Simulation summary

Q: What does GGA-PBE give for Sn<sub>2</sub>InCuP<sub>4</sub> (space group I-4, tetragonal) (+2.4% uniaxial deformation along [001], cell otherwise fixed)?
A: The elastic strain energy is 4.053 meV/atom and the longitudinal stress in uniaxial tension (+) or compression (−) is 2.186 GPa.